Calculated properties

Calculations on an isolated pair of neutral He and Al atoms (lowest electronic state found, spin-unrestricted) with scalar-relativistic r²SCAN yield a ⟨S²⟩ value at R = 0.6 Å of 0.78, a ⟨S²⟩ value at R = 0.7 Å of 0.78, a ⟨S²⟩ value at R = 0.8 Å of 0.77, a ⟨S²⟩ value at R = 0.9 Å of 0.77, a ⟨S²⟩ value at R = 1 Å of 0.77 and a ⟨S²⟩ value at R = 1.1 Å of 0.77.
Calculations on HexSH adsorbed on bare Co(0001) (intact molecule, surface coverage 0.68 nm^-2) with vdW-DF2 (remark: the same calculation in r2SCAN+rVV10 missed its lab check; at best metastable, as a reacted form is lower in r2SCAN+rVV10) yield a binding energy to the surface (negative if bound) of -0.83 eV.
Calculations on a P atom occupying an Al lattice site (PAl) in sapphire (alumina) (charge +1, spin 1/2, about C3 symmetry, nucleus: O with 4 Al at 1.85 to 2.00 Å, 4.15 Å from the atom with the most spin, mean of 3 alike) with PBEsol on HSE06 geometries (remark: this charge is never the stable one) yield an a_iso(¹⁷O) of -5.05 MHz, a ¹⁷O anisotropic hfi parameter (A∥ − a)/2 of -0.63 MHz, an eQV_zz/h at the ¹⁷O nucleus of 2.44 MHz and a ∫(ρ↑ − ρ↓) dV over the atom's Voronoi cell of 0.004 electrons.
Calculations on AlH2 adsorbed on the W(110) surface with optB88-vdW//rev-vdW-DF2 (remark: the same calculation in rev-vdW-DF2 missed its lab check; some starts fell apart, so it may be short-lived) yield a formation energy relative to Al(s) and H2(g) of -1.60 eV.
With LC-ωPBE-D3(BJ)/SMD//B3LYP-D4, we obtain for the aqueous oxidation of the Si-Si bond of Si(SiH3)(SnH3)(OH)-SiH3 (a cluster model of SiGeSn) by peracetic acid (with 3 extra water molecules treated explicitly, 1 mol L⁻¹ etchant, oxidation via a multistep mechanism) (remark: this method missed its lab check) a ΔG(separated reactants → reactant complex) at 25 °C of 17.2 kJ mol⁻¹, a ΔG_TS1 vs. isolated reactants (Si–O bond making plus 2 H transfers, T = 25 °C) of 76.9 kJ mol⁻¹, a ΔGIM relative to the sum of the isolated reactants (adduct intermediate, T = 25 °C) of 81.4 kJ mol⁻¹, a Gibbs free energy of TS2 (Si–O bond formation, Si–Si and O–O bond cleavage, 2 H transfers) relative to the separated reactants at 25 °C of 106.6 kJ mol⁻¹ and a ΔGPC relative to isolated reactants (T = 25 °C) of -498.0 kJ mol⁻¹.
Calculations on an adsorption layer of CN on the (210) facet of TiSi (silicon termination, cell edges b < c < a) (A = 0.97 nm²) with RPBE//rev-vdW-DF2 (remark: not checked against measurements) yield an adsorbate formation energy, averaged over all adsorbates at 1.0/nm², with respect to CH4(g), NH3(g) and H2(g) of 2.68 eV, an adsorbate formation energy, averaged over all adsorbates at 2.1/nm², with respect to CH4(g), NH3(g) and H2(g) of 2.75 eV, an adsorbate formation energy, averaged over all adsorbates at 3.1/nm², with respect to CH4(g), NH3(g) and H2(g) of 2.85 eV, an adsorbate formation energy, averaged over all adsorbates at 4.1/nm², with respect to CH4(g), NH3(g) and H2(g) of 2.83 eV, an adsorbate formation energy, averaged over all adsorbates at 6.2/nm², with respect to CH4(g), NH3(g) and H2(g) of 3.04 eV and an adsorbate formation energy, averaged over all adsorbates at 8.2/nm², with respect to CH4(g), NH3(g) and H2(g) of 3.20 eV.
With LAK on r²SCAN geometries, we obtain for a Ga atom (neighbours O at 1.81, 1.83 and 1.92 Å; H at 1.58 Å; nearest metal Zn at 2.78 Å; 1.58 Å from the defect) at an O vacancy holding two H (charge +2; as one H on metal and a hydroxyl; the missing O was bonded to 1 In, 2 Ga and 1 Zn; nearest metals Ga at 1.7 Å, Ga at 2.2 Å, In at 2.4 Å, Zn at 2.5 Å and Zn at 3.6 Å) in amorphous InGaZnO_x (In/Ga/Zn molar ratio 1/2/1) (remark: such values missed their lab check; a learned potential made the glass) a nuclear quadrupole coupling constant C_Q of ⁷¹Ga of 23.4 MHz and an EFG asymmetry parameter η of 0.45.
With harmonic transition-state theory on optB88-vdW//rev-vdW-DF2, we obtain for the rearrangement of adsorbed Ta(NH3)I2 to adsorbed Ta(NH2)(HI)I on the N-terminated (10-11) surface of ε-TaN (remark: the same calculation in rev-vdW-DF2 missed its lab check on barriers; the barrier may be far too high, as the path may not begin at the reactant's lowest pose; only an estimate, as no saddle converged) a log10(kf/s⁻¹) at 200 °C of -7.1, a log10(kf/s⁻¹) at 300 °C of -3.8, a log10(kf/s⁻¹) at 400 °C of -1.4 and a log10(k_rev/s⁻¹) at 300 °C of 7.2.